monoclinic SrPbS$_{2}$O$_{6}$ [Pm] | PBE | formation energy: -1.75 eV/atom
monoclinic HfZr$_{2}$Se$_{6}$ [C2/m], two-dimensional (2D) nanosheet, 1 ML | HSE06@PBE | electron affinity: 4.70 eV